DFT results

Crystal; Case; Theory; Remark; Molecular adsorption energy (negative if bound) [eV]
amorphous SiO2 with 4.1 OH/nm²; "Mo(CO)6 adsorbed on a full inhibitor layer of methanesulfonic acid (bound by MeSO3H + OH* → CH3SO3* + H2O; 3.4 per nm²), less one molecule per cell,, 1.45 nm² cell"; HSE06-D3(BJ)//r²SCAN+rVV10; "not checked against measurements; one patch of a glass that a learned potential made; the slab has a lower form"; -0.96